Calculated properties

AuSnSb2 (Cmmm, orthorhombic), (100) surface plane, t_film = 8.8 Å | HSE06 hybrid DFT | WF 4.7 eV
SrGaBi (Pnma), (110) surface, 8.4 Å film | HISS+SOC | WF 3.4 eV
TaNb2O6 (P42/mnm, tetragonal), (101) surface plane, t_film = 8.6 Å | optB88-vdW | WF 4.4 eV
Ni3Sb (Pm-3m, cubic), (111) surface plane, t_film = 8.5 Å | r2SCAN meta-GGA | WF 4.6 eV
Sc2Zr3Zn2 (R3m), (11-20) surface, 7.2 Å film | DFT (PBEsol) | WF 3.9 eV
SrNi2Ga2 (I4/mmm), (101) surface, 11.5 Å film | r2SCAN meta-GGA | WF 4.2 eV
Hf2NiZnN (P4/nmm, tetragonal), (101) surface plane, t_film = 13.0 Å | r2SCAN+rVV10 | WF 4.3 eV
VPd3Cu2, film with its surfaces parallel to the (101) planes, ~13 Å thick ({301} of the parent tetragonal lattice), outermost Cu replaced by Ag | HSE06 hybrid DFT | WF 4.3 eV
Zr3S (Cmcm, orthorhombic), (010) surface plane, t_film = 10.0 Å | r2SCAN+SOC | WF 3.9 eV
TaVB4 (P6/mmm, hexagonal), (11-20) surface plane, t_film = 4.6 Å | optPBE-vdW | WF 5.5 eV
VGa2Al8 (P-1, triclinic), (001) surface plane, t_film = 13.9 Å | r2SCAN meta-GGA | WF 4.4 eV
Hf2CoSi2 (C2/m, monoclinic), (010) surface plane, t_film = 5.8 Å | EV93 | WF 3.8 eV
YAgAl (P-6m2), (11-20) surface, 4.6 Å film | HSE12s (remark: doubtful: the cells may differ in a second way, such as a distortion that only some of them made, so their differences needn't come from the stated change) | WF 3.7 eV
Ti3Co2Au3 (P-62m), (10-10) surface, 11.8 Å film | DFT-LDA | WF 4.3 eV
YNi4Ga2Al (R-3m, rhombohedral), (11-20) surface plane, t_film = 8.0 Å | r2SCAN meta-GGA | WF 4.4 eV
LaRhPdP2 (P4/nmm, tetragonal), (100) surface plane, t_film = 4.2 Å | HSE06 hybrid DFT | WF 3.9 eV
YFe4Sn6 (I-42m, tetragonal), (001) surface plane, t_film = 14.1 Å | HSE06 hybrid DFT | WF 4.5 eV
Hf2TaS3Te3, P substituting for Te (site 2 of 3) in a sheet, 1 in 9 | DFT (PBEsol) | WF 4.8 eV
Ti2Ga3 (P4/m, tetragonal), (110) surface plane, t_film = 4.4 Å | r2SCAN+SOC | WF 3.8 eV
TaNbMoMn (P4mm), (110) surface, 8.8 Å film | HSE06 hybrid DFT (remark: doubtful: the cells may be in different spin or electronic states, so their differences needn't come from the stated change) | WF 4.6 eV
rubidium (I4/mmm, tetragonal), (001) surface plane, t_film = 16.0 Å | HSE06 hybrid DFT | WF 2.1 eV; vs experiment: Rb (Im-3m): work function = 2.13 eV (approximate, photoelectric threshold)
HfWSi2C4 (P3m1, trigonal), (11-20) surface plane, t_film = 8.0 Å | DFT (PBEsol) | WF 4.0 eV
Y2ScAu2 (P4/mbm, tetragonal), (101) surface plane, t_film = 11.8 Å | N12 | WF 2.9 eV
Sc2RuBi (P4/mmm, tetragonal), (110) surface plane, t_film = 4.6 Å | r2SCAN meta-GGA | WF 4.0 eV
TaWC2 (P-6m2), (11-20) surface, 4.4 Å film | HSE06 hybrid DFT | WF 4.3 eV
BaFe2Si2 (I4/mmm, tetragonal), (101) surface plane, t_film = 11.4 Å | HISS | WF 3.9 eV
HfZr3NbN5 (I4mm, tetragonal), (110) surface plane, t_film = 4.5 Å | r2SCAN+D3(BJ) | WF 2.6 eV
Ti2Co2In (P4/mbm), (101) surface, 10.7 Å film | HSE06 hybrid DFT | WF 3.7 eV
Nb2Pd (Fmmm, orthorhombic), (100) surface plane, t_film = 3.6 Å | r2SCAN meta-GGA | WF 3.9 eV
Pd2AgSn4 (R-3m, rhombohedral), (10-11) surface plane, t_film = 7.5 Å | r2SCAN+D3(BJ) | WF 4.4 eV
ZrV2B2 (I4/mmm, tetragonal), (100) surface plane, t_film = 10.2 Å | r2SCAN meta-GGA | WF 4.2 eV
Hf2ZrPbS4Te4, two-dimensional (2D) nanosheet | DFT (PBEsol) | WF 5.5 eV